{"formula": "Sr₂CaV₂O₈", "sg": "R3̄m", "xc": "r²SCAN", "second-order elastic constant C11 [GPa]": 133, "second-order elastic constant C12 [GPa]": 53.5, "second-order elastic constant C13 [GPa]": 72.8, "second-order elastic constant C33 [GPa]": 223, "second-order elastic constant C44 [GPa]": 24.4, "second-order elastic constant C14 [GPa]": 0.7}